First-principles data

Compound & Symmetry & System & Functional & Remark & Result \\
\hline
Nb2TiC3 & C2/m, no. 12 & Ti_Nb[0] (site 2 of 3), 36-atom cell, from the pure elements & r²SCAN & - & defect formation energy -0.77 eV \\
HgSbP(11-20) slab & P3m1, no. 156 & 3.8 Å film & N12-SX & - & calculated E_gap 1.15 eV \\
Ti4C(10-11) slab & R-3m, no. 166 & 10.3 Å film & HSE06 & - & workfunction 3.08 eV \\
GaAl4N2P3(100) slab & I-4m2, no. 119 & 3.6 Å film & HISS & - & calculated min. direct gap 2.455 eV \\
CdMn2Br6 & - & S_Br in a sheet, 1 in 24 & HSE06 & - & EA 6.13 eV \\
Ga3Al3P5As & P2 & Sn substituting for Al (next to 1 As and 3 P), 1 in 6 & GGA-PBEsol & - & energy of substitution 1.89 eV \\
Mg9LaY2 & C2/m, no. 12 & Va_Mg[0] (site 2 of 3), 36-atom cell, from the pure elements & optB88-vdW & doubtful: it includes the strain energy of another functional's geometry & defect formation energy 0.80 eV \\
SrBe2P2(100) slab & I4/mmm, no. 139 & 9.1 Å film & GGA-PBEsol & - & E_vac − E_VBM 4.01 eV \\
PtBiSe & P213, no. 198 & Pb_Bi, 1 in 8 & rev-vdW-DF2 & - & density of states within about 0.4 eV of the Fermi energy 0.425 states/eV per atom \\
In3Al2P3As2(100) slab & Imm2, no. 44 & 4.1 Å film & HSE06 & - & average nearest-neighbor distance ⟨d_NN⟩ 2.411 Å; slab thickness between the outermost nuclei 3.755 Å; separation of the closest pair of atoms 2.275 Å \\
Ga2AlN2P & Imm2 & (100) surface, 6.8 Å film & HSE06 & - & EA 3.31 eV \\
Ca2HgI4 & R-3m, no. 166 & Zn_Hg, 1 in 4 & rVV10 & - & average distance from the dopant site to its 6 nearest neighbors 3.620 Å; per-atom volume change ΔV/V_0 1.378 % \\
RuCo2Ni3Al6 & Pmm2, no. 25 & - & r²SCAN & - & density of states within about 0.4 eV of the Fermi energy 0.339 states/eV per atom; spin polarisation near the Fermi level 15.04 %; highest spin magnetic moment among all atomic sites 0.952 μ_B \\
MgIrZn2 & I4/mmm & - & HISS & - & density of states within about 0.4 eV of the Fermi energy 0.272 states/eV per atom \\
Hf3Zr3ZnBi2 & P31m & Si substituting for Bi, 1 in 12 & r²SCAN & - & lattice constant a 7.679 Å; cell length c 3.883 Å; average distance from the dopant site to its 9 nearest neighbors 2.913 Å; per-atom volume change ΔV/V_0 -1.026 % \\
VFe4AlSi2 & R-3m, no. 166 & - & WC & doubtful: the gap is so narrow that the bands may be inverted & effective mass of electrons 1.92 m_0 \\